Calculated properties

Q: What does LDA give for a Ga<sub>2</sub>NAs(11-20) slab (space group No. 160) (film thickness 3.6 Å)?
A: The VBM depth below vacuum is 5.57 eV.

Task: estimate the MACE-MPA-0 (machine-learned potential) result for a neutral S vacancy (site 6 of 7) in Mo3ReS7Te (space group P3m1) (36-atom cell, from the pure elements) (remark: doubtful: it includes the strain energy of another functional's geometry).
Answer: energy of formation 2.39 eV

Task: estimate the PBEsol result for substitutional Ga on the Zn site (GaZn) (site 3 of 5) in 15R-ZnS (space group No. 160) (doped with 20% gallium) (remark: doubtful).
Answer: length of lattice vector c 46.02 angstrom

Task: estimate the PBE result for the (110) surface of FeCoMn2 (space group F-43m) (4.0 Å film).
Answer: theoretical band gap E<sub>g</sub> 0.00 eV

Q: What does LDA give for a chalcopyrite GaCuSe<sub>2</sub>(110) slab (film thickness 7.9 Å)?
A: The VBM depth below vacuum is 5.43 eV.

Q: What does PBE give for the (11-20) surface of InAlPSb (space group P3m1) (8.5 Å film)?
A: The electron affinity χ is 3.94 eV.

Task: estimate the rev-vdW-DF2 result for Pt<sub>2</sub>Se<sub>3</sub>Te (space group No. 156).
Answer: length of lattice vector a 3.665 angstrom and length of lattice vector c 11.37 angstrom

Task: estimate the PBEsol result for WGeSi (space group No. 107).
Answer: K<sub>0</sub> 211 GPa

Task: estimate the r²SCAN result for ilmenite-type TiMgO<sub>3</sub>.
Answer: enthalpy of formation -3.29 eV atom⁻¹
Measurements on it find a formation enthalpy of -1571.8 kJ/mol (298 K).

Q: What does PBEsol give for β-SbO2 (space group C2/c)?
A: The enthalpy of formation is -1.49 eV atom⁻¹.
In experiments on Sb2O4 (phase not stated), the formation enthalpy is -907.5 kJ/mol (298 K).

Task: estimate the HSE06 result for Ga2AlP2Sb (space group P3m1).
Answer: theoretical band gap E<sub>g</sub> 0.48 eV

Q: What does r²SCAN+D3(BJ) give for 2H-WSSe (space group No. 186)?
A: The CBM effective mass is 0.51 mₑ.

Q: What does PBEsol give for TaTeF<sub>2</sub> (space group No. 123)?
A: The length of lattice vector a is 4.049 angstrom and the length of lattice vector c is 5.340 angstrom.

Q: What does SevenNet-l3i5 (machine-learned potential) give for a (010)-oriented surface of TaNbW<sub>2</sub>Mo<sub>2</sub> intermetallic (space group No. 38) (film thickness 4.5 Å)?
A: The E<sub>surf</sub> is 2.50 J m⁻².

Task: estimate the r²SCAN+rVV10 result for MoW<sub>3</sub>GeSi<sub>7</sub> (space group No. 8).
Answer: electronic DOS in a window of about ±0.4 eV centered on the Fermi energy 0.107 states/eV per atom

Task: estimate the PBE result for a GeSi<sub>4</sub>C(010) slab (space group No. 44) (film thickness 5.4 Å) (remark: doubtful: it includes the strain energy of another functional's geometry).
Answer: E<sub>surf</sub> 1.34 J m⁻²